We ran optB86b-vdW on rock-salt hafnium carbide in Fm-3m and found that its volume is 12.4 A^3/atom.

When the (001) face of titanium dioxide-B (6.3 Å film) is calculated with PW91, the electron affinity χ is 4.18 eV. In experiments on TiO2 (rutile, P42/mnm), the electron affinity is 4 eV (single crystal, derived from Au barrier height, assuming effective mass 9 m0, Au Schottky barrier).

When the (110) face of zinc-blende boron phosphide (9.6 Å film) is calculated with WC (remark: doubtful: it includes the strain energy of another functional's geometry), the surface formation energy is 2.15 J/m^2.

We ran PBEsol on the (010) face of tantalum pentoxide (Ta2O5) in Cmmm (19.7 Å film) and found that its electron affinity χ is 4.78 eV. In experiments on Ta2O5 (phase not stated), the electron affinity is 3.3 eV.

We ran PBEsol on the (100) face of lead tin oxide (PbSn3O8) in Cmmm (6.8 Å film) and found that its valence band maximum below the vacuum level is 7.73 eV.

When the (100) surface of CoB in Pnma (5.1 Å film) is calculated with PBE (remark: doubtful: it includes the strain energy of another functional's geometry), the surface formation energy is 3.00 J/m^2.

When the (001) face of pyrite-type zinc disulfide (6.0 Å film) is calculated with HSE06@PBE, the electron affinity χ is 3.35 eV.

We ran PBEsol on a neutral nitrogen-site vacancy (VN) (site 2 of 2) in CN4Zr5 in R-3m (30-atom cell, from the pure elements) and found that its ΔE_f is 3.42 eV.